[LAK on r2SCAN+rVV10 geometries] As-doped 2H-WSe₂ (P63/mmc) with 1% of Se sites substituted (3.2×10²⁰ cm⁻³), bulk layered crystal, periodic array of neutral dopants, at the undoped r2SCAN+rVV10 lattice, no spin-orbit coupling (remark: not checked against measurements): band velocity relative to the undoped band's (corrected for the array's band folding, at the Fermi surface) = 0.96, spectral weight kept by the unfolded band (at the Fermi surface) = 83 %, share of the band on As (at the Fermi surface) = 3.0 %, share of the band on the replaced atom before doping (at the Fermi surface) = 0.3 %
[LAK on r2SCAN geometries] Si3Ge (P-4m2) with B on 1.56% of the Ge sites (1.9×10²⁰ cm⁻³), ordered alloy, periodic array of neutral dopants, at the undoped r2SCAN lattice, no spin-orbit coupling (remark: not checked against measurements): band velocity relative to the undoped band's (corrected for the array's band folding, at the Fermi surface) = 0.99, spectral weight kept by the unfolded band (at the Fermi surface) = 97 %, share of the band on B (at the Fermi surface) = 0.8 %, share of the band on the replaced atom before doping (at the Fermi surface) = 0.5 %